Simulation summary

Formula; Symmetry; Case; Theory; Mean outward shift of the defect site's first shell of neighbours [Å]; Largest shift of a host atom [Å]
GaAlAs2; P1; neutral Al vacancy (VAl) (site 2 of 3), simulation box of 24 atoms; DFT-PBE; -0.112; 0.189